DFT results

[DD-PBE0 on HSE06 geometries] monoclinic HfO2 (P21/c), F on O's site next to interstitial H, charge +1, spin 1/2, on the O site with 3 Hf at a mean 2.08 Å, about C1 symmetry, nucleus: Hf with 7 O at 2.05 to 2.27 Å, 5.66 Å from the atom with the most spin (remark: hardly checked against measurements for such a metal; this charge is never the stable one; the orbital term is left out, and may be large; the isotropic part lacks core polarization): ¹⁷⁷Hf isotropic hyperfine parameter a_iso = 16.6 MHz, ¹⁷⁷Hf anisotropic hyperfine parameter b (A∥ = a + 2b) = -0.41 MHz